crystal & space group & case & lab value & theory & remark & result \\
\hline
ZrTaN$_2$(10-10) surface & P-3m1, no. 164 & film thickness 10.4 Å & - & DFT (PBE) & - & N(E) within ~0.2 eV of E$_F$ 0.466 states/eV per atom \\
WTe$_2$ & - & two-dimensional crystal & - & DFT (PBEsol) & - & mean nearest-neighbor separation 2.741 Å; z$_{max}$ − z$_{min}$ of the atomic positions 4.194 Å; average distance from W to its 8 nearest neighbors 2.776 Å \\
ZrCl & R-3m & sheet, 1 layer & - & DFT-LDA & doubtful & N(E) within ~0.2 eV of E$_F$ 0.250 states/eV per atom \\
W$_2$Mo$_2$S$_7$Se & Pm, no. 6 & neutral point defect W$_\text{Mo}$ (next to 6 S), 24 atoms per supercell, pure elements as reference & - & DFT-LDA & doubtful: it includes the strain energy of another functional's geometry & formation energy 0.22 eV \\
cadmoselite (CdSe) & - & (11-20) slab, film thickness 8.6 Å & CdSe (wurtzite, P63mc): ionisation energy = 6.5 eV & DFT (PBE) & - & VBM depth below vacuum 5.80 eV \\
vacancy-ordered double perovskite Cs$_2$SnI$_6$ & - & - & - & PBEsol+D3(BJ) & - & formation energy from the elements -1.65 eV atom⁻¹ \\
BN & P-6m2, no. 187 & two-dimensional crystal, 3L & - & r2SCAN+rVV10 & - & cleavage energy 0.41 J/m² \\
WC-type TaN & - & - & TaN (phase not stated): formation enthalpy = -252.3 kJ/mol (298 K) & r2SCAN+SOC & doubtful: it includes the strain energy of another functional's geometry & formation energy from the elements -1.33 eV atom⁻¹ \\